Relaxed structures from a DFT study of an O vacancy near the interface of amorphous Al2O3 on monolayer MoS2

They can include metastable forms and reference structures, such as a clean host or a free molecule. Learned potentials proposed many of the starting structures, and made any amorphous part.

A periodic cell (Al120H16Mo32O187S64, charge +1, net moment 1 μB), relaxed in HSE06+D3(BJ):
419
Lattice="12.6898 10.9897 0 -12.6898 10.9897 0 0 0 19.6064" pbc="T T T"
S 0.412 18.206 1.55
S 0.386 1.742 1.625
S -4.349 4.47 1.562
S -1.169 4.473 1.564
S 1.99 4.469 1.588
S -5.935 7.214 1.566
S -2.768 7.225 1.562
S 0.417 7.219 1.554
S 3.594 7.21 1.566
S 6.754 7.216 1.574
S -10.68 9.959 1.573
S -7.512 9.962 1.559
S -4.349 9.963 1.563
S -1.199 9.964 1.579
S 2.014 9.959 1.585
S 5.177 9.962 1.572
S 8.339 9.964 1.573
S 11.482 9.967 1.581
S -9.101 12.719 1.562
S -5.934 12.716 1.56
S -2.762 12.714 1.568
S 0.393 12.729 1.624
S 3.591 12.716 1.568
S 6.755 12.713 1.567
S 9.925 12.714 1.574
S -7.523 15.46 1.566
S -4.351 15.462 1.562
S -1.169 15.463 1.562
S 1.991 15.457 1.586
S 5.168 15.456 1.564
S -2.772 18.216 1.567
S 3.593 18.196 1.556
Mo -2.76 3.566 3.104
Mo 0.406 3.575 3.136
Mo 3.584 3.554 3.11
Mo -4.348 6.299 3.099
Mo -1.173 6.31 3.09
Mo 2.001 6.307 3.103
Mo 5.17 6.294 3.112
Mo -9.091 9.034 3.094
Mo -5.93 9.049 3.103
Mo 0.398 9.045 3.098
Mo 3.599 9.036 3.108
Mo 6.76 9.049 3.114
Mo -2.769 9.052 3.113
Mo 9.919 9.052 3.12
Mo -10.687 11.805 3.099
Mo -7.52 11.796 3.097
Mo -4.354 11.795 3.098
Mo -1.185 11.79 3.117
Mo 2.005 11.805 3.108
Mo 5.171 11.797 3.107
Mo 8.336 11.796 3.108
Mo 11.502 11.792 3.122
Mo -5.935 14.544 3.105
Mo 3.585 14.544 3.111
Mo 6.755 14.545 3.106
Mo -2.76 14.555 3.101
Mo 0.405 14.564 3.134
Mo -4.349 17.288 3.104
Mo -1.175 17.297 3.091
Mo 2 17.298 3.098
Mo 5.17 17.284 3.104
Mo 0.394 20.033 3.09
S -4.347 4.472 4.644
S -1.185 4.505 4.635
S -5.933 7.216 4.64
S -2.758 7.217 4.634
S 0.41 7.219 4.636
S 6.758 7.213 4.649
S -10.698 9.947 4.589
S -7.518 9.965 4.637
S -4.353 9.969 4.648
S -1.177 9.959 4.649
S 1.993 9.951 4.609
S 5.173 9.966 4.649
S -9.1 12.705 4.631
S -5.937 12.711 4.64
S -2.768 12.722 4.629
S 3.59 12.711 4.639
S 6.754 12.715 4.647
S 9.919 12.725 4.639
S -7.519 15.452 4.649
S -4.347 15.457 4.644
S -1.186 15.491 4.635
S 5.172 15.456 4.646
S -2.758 18.203 4.64
S 0.41 18.21 4.633
S 3.587 18.203 4.641
S 0.412 1.724 4.653
S 2.005 4.486 4.655
S 3.586 7.21 4.65
S 8.338 9.97 4.658
S 0.409 12.715 4.653
S 2.004 15.479 4.652
S -1.174 20.948 4.651
H -10.686 10.631 6.569
H 1.992 10.71 6.626
H -4.313 6.985 6.783
H -4.275 17.933 6.822
H -3.831 12.602 6.95
H 9.109 12.952 7.073
O -1.291 3.506 7.336
H -9.462 13.313 7.323
O 2.261 2.624 7.362
H 3.183 13.299 7.376
O 2.226 13.64 7.421
O -1.305 14.49 7.358
O -10.396 10.889 7.454
O 2.239 10.947 7.529
O -1.016 6.579 7.698
O -4.134 6.904 7.727
O -2.112 9.151 7.709
O -2.094 20.061 7.688
O -0.322 0.619 7.832
O -0.386 11.653 7.834
O -3.345 12.53 7.77
O -7.951 13.033 7.776
O 4.716 13.066 7.799
O -1.01 17.488 7.803
O -4.131 17.856 7.772
O 0.763 8.898 7.879
O 9.498 12.617 7.882
O 0.779 19.858 7.862
O -6.051 15.567 8.025
O 6.709 15.563 8.005
O 3.958 15.845 8.048
O 3.863 4.793 8.105
Al -0.669 4.885 8.118
O 1.087 5.338 8.06
Al -1.6 12.969 8.058
O 1.109 16.318 8.092
Al 1.358 1.297 8.221
Al -1.39 2.029 8.193
Al -2.427 7.55 8.21
Al -0.667 9.883 8.247
Al -0.629 15.792 8.231
Al -0.664 20.84 8.211
Al 0.78 7.138 8.301
O 2.738 7.583 8.336
Al 1.26 12.345 8.286
Al 0.781 18.114 8.32
Al -2.417 18.486 8.258
O 2.765 18.561 8.316
O -8.108 9.903 8.415
O 4.55 9.914 8.43
Al -7.431 14.598 8.403
Al 5.322 14.617 8.397
Al 2.35 15.137 8.385
Al 2.219 4.056 8.46
Al -10.138 9.369 8.45
Al 2.506 9.386 8.485
Al -5.519 6.086 8.62
O 5.622 7.148 8.591
O -7.018 7.161 8.593
Al -5.564 17.072 8.628
Al -7.503 11.61 8.69
Al 5.174 11.62 8.678
Al 3.967 6.416 8.768
Al 4.024 17.449 8.775
O -5.84 12.065 9.134
O 6.843 12.068 9.108
O 0.485 2.731 9.197
O 0.428 13.768 9.331
Al 5.514 8.741 9.369
Al -7.14 8.753 9.37
Al -4.101 12.375 9.412
Al 8.568 12.373 9.395
O -10.312 12.094 9.657
O 2.255 12.132 9.731
O -1.103 4.819 9.85
O -2.033 12.865 9.793
O -1.804 1.908 9.95
O -2.562 7.204 9.909
O 0.247 7.305 10.002
O -0.622 9.942 10.044
O -2.547 18.21 9.98
O 0.299 18.322 10.025
O -0.635 20.881 10.001
O 2.619 3.752 10.147
O 2.735 14.839 10.072
O -10.482 9.663 10.214
O 2.156 9.681 10.249
O -3.377 10.935 10.167
O 9.371 11.004 10.168
O -7.43 14.374 10.192
O 5.321 14.432 10.196
O -5.065 6.178 10.329
O -5.798 9.339 10.273
O 6.875 9.352 10.255
O -5.088 17.192 10.332
O 3.721 6.144 10.521
O -7.806 11.533 10.501
O 4.837 11.599 10.466
O 3.749 17.183 10.53
Al 1.613 2.37 10.638
O -4.659 13.541 10.64
O 8.041 13.541 10.631
Al 1.751 13.553 10.642
Al -0.908 3.271 10.677
Al -1.14 6.385 10.756
Al -1.657 11.169 10.805
Al 11.241 11.261 10.805
Al -6.461 12.917 10.844
Al 6.223 12.919 10.848
Al -0.844 13.822 10.754
O -8.038 8.593 10.874
O 4.637 8.571 10.888
Al 0.596 8.819 10.914
Al -9.531 11.152 10.945
Al 3.132 11.159 10.934
Al 0.663 19.887 10.867
Al -1.12 17.78 11.019
Al 3.994 4.428 11.1
Al 8.234 10.093 11.094
Al 4.072 15.483 11.11
Al -4.47 10.044 11.153
Al -3.728 7.112 11.327
O 0.184 0.889 11.379
O -0.29 12.169 11.448
Al -3.783 18.128 11.37
Al 3.435 7.529 11.63
Al 3.443 18.582 11.635
Al 5.635 9.937 11.746
Al -7.052 9.958 11.745
O 0.495 3.22 11.828
Al -5.82 5.596 11.799
O 0.583 14.278 11.829
Al -5.866 16.587 11.786
O -3.51 8.781 11.873
O 9.157 8.832 11.881
O -2.094 14.541 11.9
O -2.125 3.521 12.024
O -5.611 11.147 12.02
O 7.047 11.162 11.982
Al -3.818 14.115 12.041
O -2.422 6.21 12.105
O 1.78 7.915 12.122
O -10.065 12.652 12.13
O 2.571 12.666 12.114
Al 8.856 14.092 12.059
O 1.778 18.995 12.149
O -0.1 5.679 12.234
O -0.099 16.708 12.216
O -2.458 17.26 12.193
O -0.69 19.284 12.204
O 5.314 4.943 12.287
O -0.615 8.401 12.313
O 5.34 15.982 12.323
O -8.768 10.351 12.415
O 3.927 10.389 12.394
O -2.131 10.755 12.524
O 10.675 10.803 12.484
O 2.878 4.359 12.626
O -6.79 13.255 12.607
O 5.881 13.268 12.608
O -4.969 15.296 12.646
O 2.924 15.334 12.603
O 7.718 15.276 12.673
O -4.92 6.766 12.755
O 7.719 6.776 12.755
Al 0.766 1.532 12.897
Al 0.716 12.585 12.88
Al -1.712 15.898 13.037
Al 1.012 4.414 13.083
Al -1.731 4.921 13.09
Al 0.484 7.141 13.118
Al -2.117 9.057 13.073
Al 1.042 15.433 13.097
Al 0.552 18.132 13.139
Al -2.11 20.096 13.064
O -6.468 9.014 13.173
O 6.206 9.009 13.172
O -3.822 12.802 13.182
O 8.839 12.76 13.179
O 4.021 7.11 13.304
O 4.027 18.134 13.298
Al -5.574 12.226 13.6
Al 7.095 12.223 13.595
Al -9.483 13.684 13.606
Al 3.209 13.685 13.609
O 1.371 11.027 13.677
Al -2.364 12.001 13.707
Al 10.339 12.021 13.683
Al -6.6 14.775 13.672
Al 6.108 14.784 13.688
Al 3.116 10.812 13.832
O -11.267 11.014 13.765
Al -9.535 10.823 13.861
Al 3.402 5.568 13.994
Al 3.469 16.562 13.971
O -0.679 1.536 14.06
O 1.48 2.842 14.121
Al -4.563 5.702 14.115
O 1.575 5.862 14.118
Al 4.91 8.381 14.147
O -0.696 12.541 14.084
O 1.484 13.849 14.126
Al -4.557 16.649 14.069
O 1.635 16.869 14.072
Al -7.764 8.404 14.153
O -3.034 15.693 14.249
O -0.496 4.335 14.293
O -3.041 4.774 14.299
O -0.477 15.344 14.271
O 4.343 3.86 14.466
O -3.222 8.597 14.49
O 9.478 8.604 14.472
O 4.354 14.846 14.472
O -0.573 7.137 14.639
O -8.945 12.277 14.646
O 3.714 12.26 14.63
O -0.512 18.139 14.619
Al -5.19 9.133 14.749
Al 7.479 9.126 14.727
O -5.711 10.893 14.786
O 6.966 10.886 14.771
O -5.792 13.584 14.799
O 6.896 13.579 14.801
O -6.118 16.201 14.776
O 6.573 16.21 14.802
O -0.965 20.701 14.798
O -9.019 9.494 14.914
O 3.649 9.483 14.879
O -0.99 9.739 14.863
Al 0.26 10.936 15.041
Al -12.432 10.929 15.06
O -2.911 11.411 15.216
O 9.799 11.395 15.186
Al -0.093 2.816 15.367
Al -0.097 13.809 15.376
O -6.647 8.235 15.48
O 6.028 8.233 15.473
Al 0.063 5.632 15.646
O -4.212 6.523 15.733
Al 0.047 16.624 15.654
O -4.207 17.493 15.675
Al -2.589 18.127 15.737
O 3.656 5.842 15.787
Al -2.569 7.122 15.771
O 3.677 16.842 15.771
Al -0.127 19.342 15.947
Al -2.772 4.335 16.024
Al -0.139 8.361 15.953
Al -2.65 9.789 16.023
Al 10.031 9.783 16.002
Al -2.778 15.319 15.988
O 1.163 9.611 16.093
O 1.147 20.596 16.139
O 0.496 1.267 16.231
O -1.883 2.802 16.205
Al 4.434 4.311 16.229
O 0.526 12.259 16.216
O -1.871 13.802 16.221
Al 4.429 15.304 16.244
O -1.687 16.668 16.328
O -1.672 5.664 16.379
O -4.432 9.608 16.42
O 8.252 9.597 16.394
Al -8.598 12.409 16.394
Al 4.089 12.4 16.375
O 0.683 4.1 16.457
Al -9.813 9.515 16.482
Al 2.881 9.506 16.463
O 0.675 15.097 16.458
Al -5.588 5.475 16.588
O 0.978 6.992 16.591
Al -5.607 10.996 16.627
Al 7.077 10.988 16.612
Al -5.652 13.719 16.562
Al 7.037 13.715 16.564
Al -5.586 16.463 16.556
O 0.982 17.962 16.592
Al -2.826 12.378 16.677
Al 9.863 12.366 16.652
O -1.767 19.332 16.719
O 3.368 2.995 16.801
O -4.342 4.098 16.771
O -1.769 8.343 16.75
O 5.744 12.276 16.842
O 3.362 13.973 16.783
O -4.338 15.094 16.751
O -6.942 12.283 16.857
O 5.918 15.042 17.034
O -6.768 15.051 17.023
Al 2.648 6.598 17.077
O -4.517 12.413 17.133
O 8.173 12.397 17.111
Al 2.662 17.584 17.063
Al -7.108 8.058 17.165
Al 5.583 8.054 17.161
O -9.686 11.176 17.177
O 3.017 11.163 17.165
O -9.048 8.126 17.282
O 3.648 8.126 17.273
O 10.587 10.96 17.439
O -2.101 10.977 17.466
Al 1.982 3.811 17.591
O -6.375 6.623 17.647
O 6.342 6.627 17.627
Al 1.376 11.763 17.647
Al 1.983 14.79 17.581
O -6.726 9.76 17.677
O 5.97 9.757 17.671
Al -11.329 11.773 17.658
H -1.333 10.827 18.043
H 11.35 10.818 18.027
O 2.668 16.248 18.142
O 2.634 5.276 18.173
H -7.206 10.181 18.393
H 5.478 10.185 18.375
O 1.536 2.354 18.538
O 1.539 13.336 18.531
O -12.353 10.803 18.634
O 0.362 10.779 18.615
H 0.63 21.117 19.241
H 0.658 10.134 19.252
H 1.015 2.362 19.358
H 1.023 13.339 19.354

A periodic cell (Al120H16Mo32O187S64), relaxed in HSE06+D3(BJ):
419
Lattice="12.6898 10.9897 0 -12.6898 10.9897 0 0 0 19.6064" pbc="T T T"
S 0.401 7.156 1.535
S 0.377 1.681 1.62
S -4.363 4.412 1.555
S -1.182 4.411 1.553
S 1.979 4.407 1.58
S 3.584 7.146 1.55
S -5.95 7.157 1.565
S -2.785 7.169 1.553
S 6.746 7.152 1.57
S -10.694 9.897 1.578
S -7.526 9.903 1.562
S -4.364 9.909 1.564
S -1.219 9.912 1.566
S 2 9.901 1.561
S 5.168 9.901 1.554
S 8.33 9.902 1.567
S -9.113 12.658 1.562
S -5.945 12.657 1.564
S -2.778 12.659 1.571
S 0.376 12.681 1.62
S 3.577 12.662 1.554
S 6.746 12.657 1.555
S 9.915 12.652 1.567
S -7.533 15.397 1.564
S -4.361 15.4 1.569
S -1.183 15.403 1.571
S 1.974 15.403 1.59
S 5.153 15.401 1.561
S 0.397 18.144 1.559
S 3.577 18.138 1.561
S -2.781 18.152 1.573
S -1.216 20.894 1.581
Mo -2.773 3.506 3.095
Mo 0.393 3.516 3.128
Mo 3.571 3.495 3.107
Mo -4.361 6.24 3.094
Mo 1.987 6.249 3.087
Mo 5.157 6.235 3.104
Mo -1.187 6.25 3.076
Mo -9.104 8.976 3.1
Mo -5.942 8.991 3.103
Mo -2.782 8.995 3.106
Mo 0.382 8.985 3.074
Mo 3.586 8.975 3.086
Mo 6.747 8.989 3.104
Mo 9.907 8.993 3.119
Mo -10.7 11.746 3.1
Mo -7.532 11.738 3.1
Mo -4.365 11.738 3.105
Mo -1.199 11.734 3.113
Mo 1.991 11.746 3.09
Mo 5.159 11.737 3.089
Mo 8.323 11.737 3.099
Mo 11.491 11.733 3.118
Mo -5.949 14.484 3.108
Mo -2.771 14.492 3.109
Mo 0.393 14.506 3.14
Mo 3.572 14.485 3.106
Mo 6.741 14.486 3.099
Mo -4.362 17.229 3.108
Mo -1.188 17.235 3.102
Mo 1.987 17.239 3.104
Mo 5.157 17.225 3.105
Mo 0.382 19.974 3.096
S 0.399 1.669 4.65
S -4.36 4.411 4.637
S -1.199 4.448 4.624
S 1.99 4.434 4.646
S -5.943 7.156 4.639
S -2.768 7.158 4.625
S 0.397 7.164 4.618
S 3.569 7.155 4.635
S 6.74 7.157 4.644
S -10.71 9.89 4.597
S -7.529 9.906 4.64
S -4.362 9.908 4.649
S -1.184 9.898 4.637
S 1.975 9.886 4.577
S 5.155 9.907 4.632
S -9.113 12.649 4.632
S 3.58 12.643 4.622
S -5.95 12.651 4.645
S -2.779 12.657 4.642
S 0.401 12.65 4.65
S 6.737 12.653 4.636
S 9.905 12.666 4.633
S -7.535 15.396 4.647
S -4.361 15.397 4.649
S -1.198 15.425 4.649
S 5.159 15.393 4.644
S -2.774 18.147 4.645
S 3.576 18.143 4.646
S 0.398 18.15 4.641
S 8.321 9.912 4.651
S 1.995 15.418 4.657
S -1.188 20.892 4.651
H -10.699 10.627 6.581
H 2.032 10.555 6.554
H -4.341 6.972 6.774
H -4.268 17.905 6.842
H 9.106 12.961 7.09
O -1.292 3.514 7.339
H -9.455 13.322 7.33
H 3.318 13.311 7.272
H -3.384 13.383 7.279
O 2.349 13.592 7.294
O 2.267 2.633 7.365
O 2.349 10.844 7.42
O -1.309 14.583 7.414
O -10.392 10.893 7.457
O -1.022 6.579 7.694
O -4.163 6.894 7.718
O -2.11 9.143 7.665
O -2.113 20.112 7.711
O -0.315 0.633 7.839
O -0.279 11.628 7.846
O -7.951 13.038 7.783
O 4.793 13.008 7.778
O -1.017 17.555 7.832
O -4.131 17.862 7.795
O 0.77 8.893 7.877
O 9.501 12.629 7.896
O 0.779 19.871 7.872
O -3.112 12.753 7.95
O 6.643 15.554 8.014
O 3.868 4.792 8.124
Al -0.669 4.893 8.121
O 1.086 5.342 8.063
O -6.03 15.554 8.052
O 3.853 15.748 8.136
Al 1.365 1.306 8.223
Al -1.385 2.04 8.203
Al -2.439 7.553 8.186
Al -0.671 9.886 8.23
Al 1.444 12.263 8.153
O 1.091 16.324 8.151
Al -0.659 20.854 8.228
Al 0.779 7.143 8.306
O 2.746 7.563 8.313
Al -1.243 13.105 8.298
Al 0.791 18.116 8.333
Al -2.427 18.533 8.28
O 2.755 18.562 8.32
O -8.113 9.9 8.424
O 4.598 9.882 8.446
Al -7.428 14.6 8.421
Al 5.262 14.587 8.411
Al -0.681 15.876 8.359
Al 2.214 4.059 8.474
Al -10.142 9.368 8.46
Al 2.536 9.355 8.482
Al 2.179 14.974 8.478
Al -5.565 6.077 8.608
O -7.076 7.127 8.593
O 5.636 7.128 8.62
Al -7.5 11.609 8.687
Al 5.195 11.587 8.713
Al -5.55 17.062 8.661
Al 3.972 6.417 8.786
Al 3.953 17.379 8.777
O 0.605 13.72 9.042
O -5.837 12.093 9.118
O 0.494 2.751 9.194
O 6.863 12.041 9.159
Al -7.153 8.726 9.365
Al 5.553 8.724 9.397
Al -4.126 12.445 9.382
Al 8.58 12.387 9.416
O 2.401 12.065 9.636
O -10.312 12.105 9.662
O -1.105 4.841 9.852
O -2.578 7.218 9.888
O -1.793 1.929 9.959
O 0.247 7.317 10.007
O -0.651 9.919 10.014
O -2.568 18.246 10.001
O 0.301 18.336 10.039
O -0.621 20.901 10.015
O -1.642 12.998 10.062
O 2.615 3.763 10.163
O -5.788 9.378 10.218
O 2.193 9.627 10.243
O -10.475 9.669 10.226
O 9.394 11.026 10.19
O -3.283 11.109 10.155
O -7.439 14.386 10.211
O 5.268 14.362 10.199
O 2.615 14.689 10.17
O -5.086 6.201 10.308
O 6.916 9.339 10.273
O -5.079 17.199 10.367
O 3.698 6.169 10.538
O -7.801 11.548 10.492
O 4.884 11.514 10.524
O 3.689 17.14 10.535
Al 1.606 2.376 10.645
Al 1.543 13.309 10.614
O -4.66 13.605 10.629
O 8.047 13.568 10.636
Al -0.91 3.298 10.685
Al -1.154 6.417 10.746
Al -0.998 14.577 10.682
Al -1.368 11.336 10.826
Al 11.252 11.277 10.817
O -8.01 8.565 10.893
O 4.675 8.562 10.911
Al 0.591 8.859 10.904
Al -9.525 11.159 10.941
Al -6.464 12.928 10.855
Al 6.231 12.909 10.861
Al 0.662 19.885 10.889
Al -4.425 10.147 11.032
Al 3.134 11.135 10.955
Al -1.124 17.726 10.981
Al 3.983 4.454 11.113
Al 8.248 10.117 11.11
Al 3.982 15.409 11.091
Al -3.751 7.159 11.302
O 0.197 0.922 11.379
O 0.317 11.848 11.379
Al -3.784 18.172 11.4
Al 3.418 7.577 11.639
Al 3.449 18.549 11.632
Al -7.023 9.967 11.725
Al 5.638 9.971 11.747
O 0.494 3.247 11.832
Al -5.849 5.618 11.775
O -3.515 8.862 11.795
O 0.442 14.238 11.792
Al -5.875 16.624 11.82
O 9.16 8.868 11.915
O -2.127 3.558 12.021
O -5.599 11.189 11.97
O 7.074 11.18 12.003
O -2.203 14.704 12.013
O -2.442 6.256 12.097
O 1.759 7.94 12.142
O -10.061 12.672 12.139
Al 8.855 14.125 12.063
Al -3.865 14.156 12.066
O -0.12 5.706 12.242
O 2.633 12.656 12.151
O -0.117 16.711 12.239
O 1.795 18.985 12.158
O -0.66 19.311 12.219
O 5.301 4.973 12.302
O -0.633 8.426 12.305
O 5.322 15.955 12.273
O -2.447 17.367 12.253
O 3.911 10.34 12.428
O -8.747 10.37 12.406
O 10.698 10.816 12.499
O -1.996 10.855 12.48
O 2.867 4.39 12.642
O -6.783 13.28 12.617
O 5.902 13.278 12.617
O 2.883 15.357 12.623
O -4.969 4.329 12.666
O -4.941 6.808 12.72
O -4.997 15.333 12.703
O 7.704 6.816 12.788
Al 0.771 1.553 12.904
Al 0.785 12.531 12.915
Al -2.141 9.132 12.971
Al 1.002 4.441 13.088
Al -1.733 4.961 13.078
Al 0.456 7.176 13.12
Al 1.007 15.408 13.059
Al -1.76 16.011 13.145
Al 0.545 18.145 13.14
Al -2.095 20.097 13.073
O -6.457 9.044 13.164
O 6.211 9.051 13.194
O -3.829 12.821 13.179
O 8.853 12.795 13.189
O 4.005 7.15 13.322
O 4.034 18.129 13.306
Al -5.572 12.255 13.597
Al 7.107 12.252 13.607
Al -9.488 13.709 13.613
Al 3.214 13.707 13.596
Al -2.347 12.049 13.693
Al 10.344 12.035 13.687
Al -6.604 14.806 13.69
Al 6.103 14.813 13.669
Al -9.524 10.846 13.847
O -11.261 11.033 13.766
O 1.427 11.042 13.819
Al 3.159 10.856 13.868
Al 3.385 5.607 14.003
Al 3.423 16.575 13.98
O -0.675 1.554 14.063
O 1.477 2.863 14.127
Al -4.563 5.739 14.077
O 1.552 5.89 14.131
Al -7.759 8.421 14.135
O -0.679 12.573 14.058
O 1.476 13.865 14.11
Al -4.6 16.722 14.134
O 1.596 16.866 14.089
Al 4.902 8.426 14.156
O -0.503 4.353 14.291
O -3.038 4.811 14.288
O -0.503 15.368 14.296
O -3.07 15.807 14.338
O -3.212 8.687 14.419
O 4.34 3.881 14.472
O 9.481 8.621 14.497
O 4.355 14.879 14.461
O -8.945 12.299 14.646
O -0.528 18.153 14.625
O -0.607 7.158 14.651
Al -5.18 9.163 14.718
Al 7.468 9.16 14.741
O 3.755 12.309 14.653
O -5.718 10.923 14.769
O 6.964 10.925 14.791
O -5.789 13.616 14.81
O 6.904 13.621 14.803
O -6.151 16.238 14.825
O 6.575 16.252 14.779
O -0.962 20.72 14.812
O -9.017 9.513 14.9
O 3.667 9.527 14.932
O -0.962 9.773 14.923
Al -12.425 10.946 15.062
Al 0.279 10.956 15.118
O -2.899 11.44 15.193
O 9.801 11.414 15.19
Al -0.093 2.836 15.366
Al -0.099 13.839 15.366
O -6.644 8.266 15.464
O 6.02 8.258 15.487
Al 0.066 5.649 15.643
O -4.197 6.584 15.676
Al -2.529 7.129 15.718
Al 0.06 16.648 15.652
O -4.251 17.56 15.749
O 3.64 5.861 15.799
O 3.653 16.855 15.783
Al -2.609 18.149 15.779
Al -2.764 4.355 16.008
Al -0.147 8.389 15.98
Al -2.641 9.807 15.987
Al 10.028 9.803 16.007
Al -2.781 15.356 16.048
Al -0.134 19.363 15.951
O 1.15 20.618 16.142
O 0.497 1.285 16.233
O -1.882 2.821 16.198
Al 4.436 4.336 16.23
O 1.155 9.637 16.208
O -1.884 13.829 16.222
Al 4.444 15.332 16.223
O 0.508 12.309 16.251
O -1.665 5.673 16.38
O -4.426 9.637 16.389
O 8.248 9.635 16.41
Al -8.597 12.433 16.392
Al 4.098 12.444 16.4
O -1.683 16.701 16.373
O 0.684 4.116 16.456
Al -9.808 9.536 16.469
Al 2.886 9.547 16.504
O 0.683 15.121 16.458
Al -5.573 5.524 16.556
O 0.97 7.011 16.592
Al -5.603 11.018 16.608
Al 7.077 11.028 16.626
Al -5.656 13.745 16.574
Al 7.046 13.76 16.562
Al -5.606 16.496 16.609
O 0.982 17.995 16.593
O -1.794 8.351 16.743
Al -2.827 12.395 16.661
Al 9.867 12.388 16.651
O -1.768 19.361 16.738
O 3.368 3.019 16.805
O -4.333 4.148 16.756
O 3.373 14.021 16.802
O -4.349 15.13 16.797
O -6.942 12.305 16.856
O 5.754 12.322 16.867
O 5.93 15.09 17.022
Al 2.638 6.622 17.09
Al -7.098 8.091 17.148
O -4.517 12.435 17.121
O 8.181 12.44 17.114
O -6.779 15.069 17.051
Al 2.657 17.614 17.077
Al 5.567 8.086 17.173
O -9.681 11.195 17.172
O 3.016 11.214 17.194
O 3.638 8.149 17.301
O -9.039 8.153 17.276
O 10.587 10.987 17.447
O -2.107 10.997 17.455
Al 1.979 3.831 17.595
O -6.349 6.664 17.63
Al 1.986 14.834 17.591
O 6.299 6.654 17.669
O -6.714 9.789 17.666
O 5.957 9.792 17.677
Al -11.326 11.785 17.656
Al 1.371 11.807 17.676
H 11.351 10.842 18.032
H -1.341 10.867 18.038
O 2.613 5.3 18.187
O 2.633 16.298 18.18
H -7.207 10.218 18.367
H 5.485 10.212 18.399
O 1.536 2.368 18.538
O 1.545 13.383 18.549
O -12.344 10.819 18.641
O 0.346 10.867 18.681
H 0.614 10.085 19.158
H 0.64 21.115 19.227
H 1.019 2.371 19.359
H 1.032 13.39 19.372
